Ru(0001) (clean surface), surface Ru atom (bonded to 9 Ru, and to S of the adsorbate; 0.1 Å above the adsorbate-free surface's top heavy atom; one of 2 alike) beside reacted SF4 (split into F3S (on Ru) and F (on Ru)), 0.99 nm⁻² coverage; r2SCAN on r2SCAN+rVV10 geometries (remark: other products may be lower); atoms-in-molecules (AIM) charge on Ru in the ground state: 0.04 e; Bader charge of Ru with the core hole (hole charge included): -0.26 e
clean RuAl(110) surface, surface Ru atom (bonded to 6 Al and 4 Ru, and to Cl of the adsorbate; level with the adsorbate-free surface's top heavy atom; one of 3 alike) beside reacted SnCl4 (split into Cl2Sn (on Ru) and 2 × Cl (on Al and Ru)), 1.00 nm⁻² coverage; r2SCAN on r2SCAN+rVV10 geometries (remark: other products may be lower); atoms-in-molecules (AIM) charge on Ru in the ground state: -1.55 e; Bader charge of Ru with the core hole (hole charge included): -1.42 e; highest minus lowest initial-state Ru 3d5/2 core-level shift (CLS) among like atoms: 0.11 eV